Within r2SCAN, LaYCo3 (Cmcm) is found to have a states at the Fermi level per eV per atom of its element (La 5d) of 0.30, a states at the Fermi level per eV per atom of its element (La 4f) of 0.024, a states at the Fermi level per eV per atom of its element (Y 4d) of 0.34 and a states at the Fermi level per eV per atom of its element (Co 3d) of 0.33. Within r2SCAN, ScIr4B (P6/mmm) is found to have a states at the Fermi level per eV per atom of its element (Sc 3d) of 0.38, a states at the Fermi level per eV per atom of its element (Ir 5d) of 0.82 and a states at the Fermi level per eV per atom of its element (B 2p) of 0.23. Within r2SCAN, Zn2Al (I4/mmm) is found to have a states at the Fermi level per eV per atom of its element (Zn 3d) of 0.010 and a states at the Fermi level per eV per atom of its element (Al 3p) of 0.25. Mn2Pt4Cu3 (C2/m) was studied in r2SCAN, where its states at the Fermi level per eV per atom of its element (Mn 3d) equals 0.20, its states at the Fermi level per eV per atom of its element (Pt 5d) equals 0.35 and its states at the Fermi level per eV per atom of its element (Cu 3d) equals 0.11. Within r2SCAN, MgGa2Sn (P4/mmm) is found to have a states at the Fermi level per eV per atom of its element (Ga 4s) of 0.13, a states at the Fermi level per eV per atom of its element (Ga 4p) of 0.31, a states at the Fermi level per eV per atom of its element (Sn 5s) of 0.082 and a states at the Fermi level per eV per atom of its element (Sn 5p) of 0.38. Within r²SCAN+U, 6H-BaCrO3 is found to have a states at the Fermi level per eV per atom of its element (Ba 5d) of 0.032, a states at the Fermi level per eV per atom of its element (Cr 3d) of 0.47 and a states at the Fermi level per eV per atom of its element (O 2p) of 0.14. Within r2SCAN, La3Mg3Ga8 (Immm) is found to have a states at the Fermi level per eV per atom of its element (La 5d) of 0.76, a states at the Fermi level per eV per atom of its element (La 4f) of 0.074, a states at the Fermi level per eV per atom of its element (Ga 4s) of 0.033 and a states at the Fermi level per eV per atom of its element (Ga 4p) of 0.24. Y2Ni5Si4 (Fmmm) was studied in r2SCAN, where its states at the Fermi level per eV per atom of its element (Y 4d) equals 0.74, its states at the Fermi level per eV per atom of its element (Ni 3d) equals 0.67 and its states at the Fermi level per eV per atom of its element (Si 3p) equals 0.34. Sr2MgIr3Sn4 (P-4m2) was studied in r2SCAN, where its states at the Fermi level per eV per atom of its element (Sr 4d) equals 0.55, its states at the Fermi level per eV per atom of its element (Ir 5d) equals 0.78, its states at the Fermi level per eV per atom of its element (Sn 5s) equals 0.035 and its states at the Fermi level per eV per atom of its element (Sn 5p) equals 0.53. Y3Cu3Ga8 (Immm) was studied in r2SCAN, where its states at the Fermi level per eV per atom of its element (Y 4d) equals 0.62, its states at the Fermi level per eV per atom of its element (Cu 3d) equals 0.12, its states at the Fermi level per eV per atom of its element (Ga 4s) equals 0.037 and its states at the Fermi level per eV per atom of its element (Ga 4p) equals 0.15. Within r2SCAN, Hf9InAl2 (P4/mmm) is found to have a states at the Fermi level per eV per atom of its element (Hf 5d) of 0.85, a states at the Fermi level per eV per atom of its element (In 5s) of 0.020, a states at the Fermi level per eV per atom of its element (In 5p) of 0.26 and a states at the Fermi level per eV per atom of its element (Al 3p) of 0.23. Within r2SCAN, BaNi4As2 (Cmmm) is found to have a states at the Fermi level per eV per atom of its element (Ba 5d) of 0.28, a states at the Fermi level per eV per atom of its element (Ni 3d) of 0.98, a states at the Fermi level per eV per atom of its element (As 4s) of 0.024 and a states at the Fermi level per eV per atom of its element (As 4p) of 0.41. Within r²SCAN+U, BiCrO4 (Fddd) is found to have a states at the Fermi level per eV per atom of its element (Bi 6s) of 0.003, a states at the Fermi level per eV per atom of its element (Bi 6p) of 0.022, a states at the Fermi level per eV per atom of its element (Cr 3d) of 0.31 and a states at the Fermi level per eV per atom of its element (O 2p) of 0.059. Within r²SCAN+rVV10, La6BiSe3S2 (C2/m) is found to have a states at the Fermi level per eV per atom of its element (La 5d) of 0.77, a states at the Fermi level per eV per atom of its element (La 4f) of 0.19, a states at the Fermi level per eV per atom of its element (Bi 6s) of 0.002, a states at the Fermi level per eV per atom of its element (Bi 6p) of 0.12, a states at the Fermi level per eV per atom of its element (Se 4p) of 0.062 and a states at the Fermi level per eV per atom of its element (S 3p) of 0.057. Within r2SCAN, MgHfZrIn (P4/nmm) is found to have a states at the Fermi level per eV per atom of its element (Hf 5d) of 0.54, a states at the Fermi level per eV per atom of its element (Zr 4d) of 1.36, a states at the Fermi level per eV per atom of its element (In 5s) of 0.034 and a states at the Fermi level per eV per atom of its element (In 5p) of 0.24. Within r2SCAN, Cr2Fe3Ge2 (R3m) is found to have a states at the Fermi level per eV per atom of its element (Cr 3d) of 0.35, a states at the Fermi level per eV per atom of its element (Fe 3d) of 0.37, a states at the Fermi level per eV per atom of its element (Ge 4s) of 0.025 and a states at the Fermi level per eV per atom of its element (Ge 4p) of 0.090.